Calculated properties

compound & case & method & remark & average Bader charge per cation in cation layer 1 from the P+ surface [e] & average Bader charge per cation in cation layer 2 from the P+ surface [e] & average Bader charge per cation in cation layer 3 from the P+ surface [e] & average Bader charge per cation in cation layer 4 from the P+ surface [e] & average Bader charge per cation in cation layer 5 from the P+ surface [e] \\
\hline
a free-standing (111) film of 5 cation layers cut from polar orthorhombic (Pca21) ZrO2 & polar axis c, with 2 H2O taken up on each face per 46 Å² cell & r2SCAN+rVV10 & not checked against measurements; it may have no barrier to the lower form; only metastable & 2.67 & 2.68 & 2.68 & 2.69 & 2.68 \\